DFT results

GGA-PBEsol run on CoNiCu in P3m1 finished: total magnetic moment per atom = 0.70 μB/atom
r²SCAN run on VGeO4 in Pmmn finished: total magnetic moment per atom = 0.17 μB/atom
AM05 run on La2Fe4RhB4 in Fmmm finished: total magnetic moment per atom = 0.23 μB/atom
TM run on Fe3Ir in Immm finished: total magnetic moment per atom = 2.25 μB/atom
WC run on Li2MoF6 in P312 finished: total magnetic moment per atom = 0.22 μB/atom
GGA-PBEsol run on Rh4CoNiZn6 in I4/mmm finished: total magnetic moment per atom = 0.06 μB/atom
LDA run on Al5MoRh4 in P4/mmm, using the Ti5MoRh4 cell parameters finished: total magnetic moment per atom = 0.00 μB/atom
LDA run on NbFe4Rh in F-43m, ↑↑↓↓ spin order finished: total magnetic moment per atom = 0.00 μB/atom